Calculated properties

rev-vdW-DF2 run on the reaction MoF5* + BH2* → MoF4* + BH2F* on Mo(110) precovered with 23.2 B per nm², 1.12 nm² cell (remark: this method missed its lab check on clean surfaces' barriers; an adsorbed state may be short-lived; a ligand has nearly left the adsorbed molecule; a bond is so stretched that an adsorbate may be little more than its pieces; the barrier may be too low, as DFT didn't follow the whole path; only an estimate, as no saddle converged; further bonds break past the saddle) finished: reverse activation barrier from the separately adsorbed products = 1.97 eV
RPBE//rev-vdW-DF2 run on the reaction O2* → 2 O* on Ru(0001) precovered with 1.3 dmbd per nm², 1.59 nm² cell, dmbd: 2,3-dimethylbutadiene finished: reverse activation barrier from the separately adsorbed products = 3.73 eV